DFT results

We ran HSE on Cs₃RbAuBr₃ [Amm2] (remark: doubtful: it includes the strain energy of another functional's geometry) and found that its formation energy referenced to the Cmmm phases of Cs₄AuBr₃ and Rb₄AuBr₃ is 3.328 meV per atom.